First-principles data

[r2SCAN] Sc6CoNi2 (I4/mcm): maximum local magnetic moment = 0.98 μB, saturation magnetic polarisation Js = 0.00 T, Fermi-level spin polarization magnitude = 0.00 %, energy by which FM order is favored over the best competing order = -22 meV per magnetic atom
[r2SCAN] Ni3S8 (R-3): density = 4.03 g/cc, energy above the convex hull of competing phases = 55 meV/atom, E_coh = 3.71 eV per atom, density of states at the Fermi energy = 0.32 per eV per atom
[r2SCAN+rVV10] Sr8Sb4OF2 (I4/mmm), (112) surface: specific surface energy = 0.68 J m-2
[r2SCAN] (102) Sr5Ca3Si4 surface (Pm) (remark: may be polar): specific surface energy = 0.76 J m-2
[r2SCAN] Hf2Zr2N3 (C2/m), (001) surface (remark: on (001), next to Hf): r²SCAN barrier height ΔE‡ for dissociating adsorbed H2O = 0.06 eV, ETS(H2O dissociation, r²SCAN) = -1.027 eV
[r2SCAN] (011) Sc5Te3 surface (Pnma): specific surface energy = 0.66 J m-2
[PBEsol] Hf2Ag (I4/mmm): density = 12.92 g/cc, energy above the convex hull of competing phases = -35 meV/atom, density of states at the Fermi energy = 0.41 per eV per atom
[r2SCAN] MgSi24O48 (P1), treated as non-magnetic: average volume per atom = 13.2 A^3/atom
[r2SCAN] Ag8Ta(BC4N4)7(CN)4 (R3): G = 3 GPa, Young's modulus E = 8 GPa
[r2SCAN] Ca3Os4Ge4 (I-43m): formation energy from the elements = -0.34 eV per atom
[a hydrogen-like model (on r2SCAN+rVV10's band mass)] SnSe5 (C2/m), interstitial Br (remark: a hydrogen-like estimate): donor energy level below the bottom of the conduction band = 0.00 eV, depth of the defect's deepest level from the nearer band edge = 0.03 eV
[HSE06] Cd5Se4S (P3m1): theoretical band gap Eg = 1.54 eV
[G0W0@r2SCAN] Si2ON2 (Cmc21): theoretical minimum direct gap minus fundamental gap from G0W0, excluding exciton binding = 0.00 eV
[r2SCAN0] Ba24Sr7SnO32 (R3m): total magnetic moment per atom = 0.00 μ_B/atom
[r2SCAN+D4] orthorhombic GeS (Pnma): energy barrier for interlayer sliding = 7.50 meV/Å^2, sliding barrier ΔE_slide (larger value if there are two inequivalent gaps) = 7.50 meV/Å^2
[r2SCAN+U] CaMnZr2O6 (R3): G = 60 GPa, Young's modulus E = 158 GPa